DFT results

[rev-vdW-DF2] Rh₅Cu (space group P4/mmm): density of states within about 0.2 eV of the Fermi level = 1.317 states/eV per atom
[HSE12s] Al₅Si(10-10) slab (space group P-62m), 16.9 Å film: density of states within about 0.2 eV of the Fermi level = 0.371 states/eV per atom
[r²SCAN] Ti2WNi (space group P4/mmm): density of states within about 0.2 eV of the Fermi level = 0.871 states/eV per atom, mean Fermi velocity = 3.398 10⁵ m/s
[PBEsol] SnSe (space group I4/mmm): density of states within about 0.2 eV of the Fermi level = 0.132 states/eV per atom
[r²SCAN] MgV2Ir3 (space group P4/mmm), (110) surface, 9.9 Å film: density of states within about 0.2 eV of the Fermi level = 0.841 states/eV per atom
[WC] TiPd (space group P4/mmm): density of states within about 0.2 eV of the Fermi level = 1.158 states/eV per atom, mean Fermi velocity = 3.756 10⁵ m/s
[HSE06] Fe2Rh3Cu (space group P-3m1), (10-10) surface, 7.2 Å film (remark: doubtful: the cells may differ in a second way, such as a distortion that only some of them made, so their differences needn't come from the stated change): density of states within about 0.2 eV of the Fermi level = 0.340 states/eV per atom, spin polarisation near the Fermi level = -52.45 %, largest spin moment on one atom = 3.550 μB
[LDA] Hf₂Ta₃(001) slab (space group C2/m), 14.5 Å film: density of states within about 0.2 eV of the Fermi level = 1.247 states/eV per atom
[WC] Mg₅Zr₄ (space group I4/mmm): density of states within about 0.2 eV of the Fermi level = 0.722 states/eV per atom
[HISS] MnSi2 (space group I4/mmm), (001) surface, 7.3 Å film: density of states within about 0.2 eV of the Fermi level = 0.239 states/eV per atom, spin polarisation near the Fermi level = -36.31 %, largest spin moment on one atom = 2.998 μB
[r²SCAN] La₃AuZn₂, (110) slab, about 8 Å thick, with Ag for the outermost Au: density of states within about 0.2 eV of the Fermi level = 1.027 states/eV per atom
[AM05] NbW₄Mo₅(110) slab (space group P4/mmm), 8.9 Å film: density of states within about 0.2 eV of the Fermi level = 0.775 states/eV per atom
[r²SCAN] IrSnTe₄(010) slab (space group C2/m), 4.1 Å film: density of states within about 0.2 eV of the Fermi level = 0.497 states/eV per atom
[SOGGA] Sc₂CoGa (space group Fm-3m) (remark: not the ground state): density of states within about 0.2 eV of the Fermi level = 0.630 states/eV per atom, mean Fermi velocity = 4.198 10⁵ m/s, spin polarisation near the Fermi level = -2.10 %
[vdW-DF3-opt1] MoIr3Al2 (space group P4/mmm): density of states within about 0.2 eV of the Fermi level = 0.326 states/eV per atom
[PBEsol] TiIrZn2 (space group F-43m), (110) surface, 8.6 Å film (remark: doubtful: the cells may differ in a second way, such as a distortion that only some of them made, so their differences needn't come from the stated change): density of states within about 0.2 eV of the Fermi level = 0.629 states/eV per atom
[mBEEF] HoFe₂B₂ (space group I4/mmm): density of states within about 0.2 eV of the Fermi level = 1.167 states/eV per atom, spin polarisation near the Fermi level = -78.10 %, largest spin moment on one atom = 3.763 μB
[HSE06] Y₃Rh₂Au₃(10-10) slab (space group P-62m), 18.5 Å film: density of states within about 0.2 eV of the Fermi level = 0.375 states/eV per atom
[HSE06] Ba₂SrAg(11-20) slab (space group R3m), 9.0 Å film: density of states within about 0.2 eV of the Fermi level = 1.155 states/eV per atom
[HSE06] CrP₄(001) slab (space group C2/c), 10.6 Å film (remark: doubtful): density of states within about 0.2 eV of the Fermi level = 0.081 states/eV per atom, spin polarisation near the Fermi level = -25.85 %, largest spin moment on one atom = 2.630 μB
[r²SCAN] Zr₃Co₂PdAl₃(10-10) slab (space group P-62m), 12.0 Å film: density of states within about 0.2 eV of the Fermi level = 0.753 states/eV per atom
[WC] Ta3WSe8 (space group Cm), sheet, 1 layer: density of states within about 0.2 eV of the Fermi level = 0.482 states/eV per atom
[mTASK] Sr₂Au₂Bi (space group Cmmm): density of states within about 0.2 eV of the Fermi level = 0.234 states/eV per atom
[PBEsol+D3(BJ)] SrSn₂Ge₂ (space group P-3m1): density of states within about 0.2 eV of the Fermi level = 0.275 states/eV per atom